## delafossite CuScO2 (space group R-3m), O 1s core level, reference: IrO2, in space group 136
r²SCAN results
BE relative to the VBM: 529.66 eV
XPS binding energy shift: -0.34 eV
initial-state contribution to the core-level shift: -1.73 eV
final-state screening contribution to the chemical shift: 1.40 eV

## MgBeSi2P4 (space group I-4, No. 82), free carriers (electrons)
HSE06 + spin-orbit coupling results
absolute Seebeck coefficient S(T = 300 K) at doping level N = 1e+18 cm⁻³: -371 μV/K
absolute Seebeck coefficient S(T = 300 K) at doping level N = 1e+19 cm⁻³: -184 μV/K
absolute Seebeck coefficient S(T = 300 K) at doping level N = 1e+20 cm⁻³: -76 μV/K
absolute Seebeck coefficient S(T = 300 K) at doping level N = 1e+21 cm⁻³: -34 μV/K

## Cu2AlBSe4 (space group I-4, No. 82)
r²SCAN results
Δa/a (%) per 1% ΔV/V: 0.36
percent expansion of the c axis for 1% volume expansion: 0.29

## GaSeS (space group P1)
r²SCAN and r²SCAN+rVV10 results
refractive index n for polarisation along θ = 46° from z, φ = 40° from x: 2.373
refractive index n for polarisation along θ = 83° from z, φ = 137° from x: 2.489
refractive index n for polarisation along θ = 45° from z, φ = −127° from x: 2.993